Compound & Symmetry & System & Functional & Result \\
\hline
ZrVBr₆ & P3̄1m & at 1.5 GPa & LDA+U & highest spin magnetic moment among all atomic sites 2.511 Bohr magnetons \\
NaGeCl₃ & R3c & +2.25% biaxial strain in the (0001) plane & r2SCAN meta-GGA & lowest zone-center optical phonon frequency (negative if imaginary) 39.77 1/cm; ⟨ε_∞⟩ 2.631; long-wavelength refractive index n_∞ averaged over polarisation directions 1.622; extraordinary minus ordinary refractive index -0.039 \\